| Formula | Symmetry | System | Theory | Remark | Result |
|---|---|---|---|---|---|
| IrSn | No. 164 | substitutional zinc on the tin site (Zn_Sn), 1 in 18 | DFT (LDA) | doubtful: it includes the strain energy of another functional's geometry | substitution energy 1.41 eV |
| (0 1 0) Ti3Ru surface | No. 71 | 4.4 Å film | rMS-RPBEl | - | work function 4.06 eV |
| Hf3InN2 | No. 194 | substitutional cadmium on the indium site (Cd_In), 1 in 6 | DFT-PBEsol | - | substitution energy 0.59 eV |
| TaRuCu2 | I4/mmm | Co substituting for Ru, 1 in 9 | DFT-HSE06 | doubtful: it includes the strain energy of another functional's geometry | substitution energy 1.37 eV |
| TaNb3N4 | No. 38 | substitutional bismuth on the niobium site (Bi_Nb) (site 2 of 3), 1 in 9 | DFT-r2SCAN | - | lattice constant a 2.971 Å; lattice constant b 5.870 Å; lattice constant c 10.27 Å; mean distance from the doped site to its 6 nearest neighbours 2.444 Å; change in volume per atom 3.300 % |
| Ge5Si3C6 | No. 8 | substitutional bismuth on the germanium site (Bi_Ge) (site 4 of 5), 1 in 15 | HSE03 | - | density of states within about 0.4 eV of the Fermi level 0.130 states/eV per atom |
| ZrBrCl | No. 160 | nanosheet, 3 layers | BEEF-vdW | - | cleavage energy 0.23 J/m² |
| Al2Te2ClI | No. 8 | substitutional silicon on the aluminum site (Si_Al) (next to 1 Cl), 1 in 12 | DFT (LDA) | doubtful: it includes the strain energy of another functional's geometry | substitution energy 2.00 eV |
| YFBr2 | No. 71 | nanosheet, 2 layers | HSEsol | - | electron affinity 3.42 eV |
| (11-20) CsYMnBr6 surface | No. 149 | 14.0 Å film | HISS | - | net magnetic moment 0.56 μB per atom |
| TiCoNi6 | No. 123 | substitutional copper on the nickel site (Cu_Ni) (site 2 of 2), 1 in 24 | DFT-PBEsol | - | density of states within about 0.4 eV of the Fermi level 1.093 states/eV per atom; spin polarisation near the Fermi level -55.30 %; net spin moment of the cell 13.76 μB; largest spin moment on one atom 1.869 μB |
| (10-11) Mo6Ni7 surface | No. 166 | 8.0 Å film | DFT-r2SCAN | - | mean distance to the nearest neighbour 2.419 Å; distance between the film's outermost nuclei 7.376 Å; shortest distance between two atoms 2.314 Å |
| Zr4AsSe2S3 | No. 12 | - | HSE12s | - | computed band gap 0.00 eV |
| WMoIrRh | No. 47 | neutral vacant iridium site (Va_Ir), 32-atom cell | DFT-PBEsol | - | density of states within about 0.4 eV of the Fermi level 0.659 states/eV per atom |
| YPt2Sn | - | (10-10) thin film, about 12 Å thick, with Pd for the outermost Pt | DFT-r2SCAN | - | computed band gap 0.00 eV |
| wurtzite CdTe | - | substitutional tin on the tellurium site (Sn_Te), 1 in 18 | DD-r²SCANH | - | net spin moment of the cell 2 μB; largest spin moment on one atom 0.468 μB |
| In2Ga2PSb3 | R-3m | (11-20) surface, 9.9 Å film | DFT-HSE06 | doubtful | density of states within about 0.2 eV of the Fermi level 0.333 states/eV per atom |
| Ni5SnAs2 | Immm | - | DFT-r2SCAN | - | volume 13.4 Å³ per atom |
| (1 0 0) HgZnTe2 surface | No. 31 | 6.6 Å film | DFT-r2SCAN | - | ionization potential 5.30 eV |
| Pb2MgGeSe4 | No. 25 | - | DFT-HSE06 | - | lattice constant a 4.085 Å; lattice constant b 5.942 Å; lattice constant c 8.401 Å; density 6.737 g/cm³; mean distance to the nearest neighbour 2.817 Å; mean distance from Se to its 6 nearest neighbours 2.949 Å |
| DyAgCu4 | No. 216 | - | DFT-r2SCAN | doubtful | density of states within about 0.4 eV of the Fermi level 1.043 states/eV per atom; spin polarisation near the Fermi level -54.54 % |
| CdZn2S3 | Cc | - | Stillinger-Weber (force field) | - | volume 21.4 Å³ per atom |
| Y4MnRe5Ni2Si8 | I-42m | - | DFT-r2SCAN | - | computed band gap 0.00 eV |
| Pt | No. 225 | substitutional iridium dopant (Ir_Pt), 1 in 27 | mBEEF | - | density of states within about 0.4 eV of the Fermi level 1.413 states/eV per atom |